We ran HSE06 on an O vacancy with added 2 F near the interface of amorphous HfO2 on amorphous In2O3 (0.0 Å into the amorphous HfO2 from interface 1) (remark: one site in one model; shallow levels aren't counted; includes a wider rearrangement of the stack) and found that its stable charge across the gap of amorphous In2O3 is 0.00 e.